Calculated properties

[r²SCAN+rVV10] a single Na adatom on bare Ge(100), with buckled dimers (p(2×2)) (remark: may depend on the cell and k-mesh): shortest adatom–Ge bond length at the saddle point of the hop with the lowest activation energy = 3.04 Å, saddle-point height over the outermost atom of the clean surface, lowest-energy hopping path = 0.48 Å, Bader charge at the saddle point of the lowest-barrier hop = 0.88 e, absolute Hirshfeld spin moment of the adatom at the saddle point of the easiest hop = 0.00 μB